We ran RPBE on diffusion of the Co self-interstitial along the coincidence interface of B20 CoSi(001) with bcc Ta(110) (matched at 6:15 surface cells, rotated by 1°, Ta strained by 2.7% and -3.2%) (remark: the same calculation in r2SCAN missed its lab check; an idealized interface; not relaxed in its magnetic state; the interface was relaxed in a higher electronic state) and found that its segregation energy from the same defect in bulk CoSi (negative if bound) is -4.02 eV.
When diffusion of the Co self-interstitial along the coincidence interface of B20 CoSi(001) with Ti-terminated TiN(111) (matched at 6:15 surface cells, rotated by 0°, TiN strained by 1.5% and -2.4%) is calculated with RPBE (remark: the same calculation in r2SCAN missed its lab check; an idealized interface; the defect's lowest form includes an antisite, and might come apart; not relaxed in its magnetic state; the interface was relaxed in a higher electronic state), the segregation energy from the same defect in bulk CoSi (negative if bound) is -2.98 eV.
We ran RPBE on diffusion of the Si self-interstitial along the coincidence interface of B20 CoSi(001) with Ru(0001) (matched at 5:15 surface cells, rotated by 11.6°, Ru strained by 2.5% and -1.4%) (remark: the same calculation in r2SCAN missed its lab check; an idealized interface; not relaxed in its magnetic state; the defect's lowest form includes an antisite, and might come apart; the interface was relaxed in a higher electronic state) and found that its segregation energy from the same defect in bulk CoSi (negative if bound) is -4.64 eV.
We ran rev-vdW-DF2 on diffusion of the Si vacancy along the coincidence interface of B20 CoSi(001) with two sheets of graphene (matched at 4:15 surface cells, rotated by 15°, graphene strained by 0.8% and -3%) (remark: the same calculation in r2SCAN missed its lab check; an idealized interface; the defect probably lies lower away from the interface; not relaxed in its magnetic state; the interface was relaxed in a higher electronic state) and found that its segregation energy from the same defect in bulk CoSi (negative if bound) is -0.31 eV.